crystal	space group	method	remark	result
TaCu3	Fm-3m	PBEsol+SOC	-	DOS within ~0.2 eV of EF 0.382 states/eV per atom; average electron speed at the Fermi level 4.163 10⁵ m/s
monoclinic Ni2Ge3O8	C2/m	PBEsol	doubtful	hole effective mass (harmonic mean over directions) 2.003 m_0